Calculated properties

Au$_5$La$_3$Si$_2$ (P3m1) by r²SCAN → net magnetic moment μ 0.00 Bohr magnetons per atom